Simulation summary

We ran DFT (r2SCAN) on orthorhombic La2Ni5Zn5 (Pmmm, #47) and found that its imaginary part of the interband dielectric function at 0.5 eV is 89, its imaginary part of the interband dielectric function at 0.75 eV is 47, its imaginary part of the interband dielectric function at 1 eV is 32, its imaginary part of the interband dielectric function at 1.25 eV is 25, its imaginary part of the interband dielectric function at 1.5 eV is 20 and its imaginary part of the interband dielectric function at 2 eV is 17. We ran DFT (r2SCAN) on tetragonal SrCu6Sn2 (P4/mmm, #123) and found that its calculated band gap E_g is 0.00 eV.